Computed values

We ran DFT (PBEsol) on an Al_{P}× center (next to 2 Al and 2 Ga) in tetragonal Ga4AlP4As (I-4m2, no. 119) (periodic cell with 50 atoms) and found that its net spin magnetisation per cell is 1.945 μ_B and its max. atomic spin moment ms is 0.256 μ_B.

We ran DFT-LDA on a neutral Na vacancy in NaC2O2 (P21/c) (40-atom cell) (remark: doubtful) and found that its net spin magnetisation per cell is 0.414 μ_B and its max. atomic spin moment ms is 0.036 μ_B.

When a Sn_{Sb} center (site 2 of 5) in orthorhombic In4Ga4As3Sb5 (Pmm2, no. 25) (substitution level 1/10) is calculated with DFT-LDA (remark: doubtful), the net spin magnetisation per cell is 0.000 μ_B and the max. atomic spin moment ms is 0.000 μ_B.

We ran DSH on a Va_{P}× center (site 2 of 7) in monoclinic In7AlP7As (Pm, no. 6) (periodic cell with 32 atoms) (remark: doubtful) and found that its net spin magnetisation per cell is 0.000 μ_B and its max. atomic spin moment ms is 0.000 μ_B.

We ran MS1 on a Va_{Se}× center (3-fold site) in monoclinic cesium lithium thorium selenide Cs2Li2ThSe4 (C2/m, no. 12) (periodic cell with 27 atoms) and found that its net spin magnetisation per cell is 0.001 μ_B and its max. atomic spin moment ms is 0.060 μ_B.

We ran r2SCAN+D3(BJ)-ATM on a P_{O} center (4-fold site) in CaGeO3 perovskite (Pnma, no. 62) (substitution level 1/24) and found that its net spin magnetisation per cell is 1 μ_B and its max. atomic spin moment ms is 0.419 μ_B.

We ran r2SCAN meta-GGA on a Pd_{Co} center (8-fold site) in monoclinic Ru-Co-Ni-Al compound Ru3Co3Ni2Al4 (P2/m, no. 10) (Pd doping level: 16.7%) (remark: doubtful) and found that its net spin magnetisation per cell is 6.989 μ_B.

We ran r2SCAN+D3(BJ)-ATM on a Sn_{Al} center in hexagonal CsAlF4 (P-62m, no. 189) (substitution level 1/6) and found that its net spin magnetisation per cell is 1 μ_B and its max. atomic spin moment ms is 0.235 μ_B.

When a Va_{B}× center in calcite-type FeBO3 (periodic cell with 40 atoms) is calculated with DFT (PBEsol), the net spin magnetisation per cell is 3 μ_B.

We ran DFT (PBEsol) on a Va_{In}× center (site 5 of 7) in orthorhombic In7N2PAs4 (Imm2, no. 44) (periodic cell with 28 atoms) (remark: doubtful) and found that its net spin magnetisation per cell is 0.194 μ_B and its max. atomic spin moment ms is 0.029 μ_B.

When a Zn_{Ga} center in tetragonal copper manganese gallium selenide Cu2MnGaSe4 (I-42m, no. 121) (substitution level 1/4) is calculated with HSE03, the net spin magnetisation per cell is 15 μ_B and the max. atomic spin moment ms is 4.265 μ_B.

When monoclinic Co-Cu-Au-In compound Co3CuAu5In6 (Cm, no. 8) (closely spaced dopants) is calculated with HSE06 hybrid DFT (remark: doubtful), the net spin magnetisation per cell is 11.95 μ_B.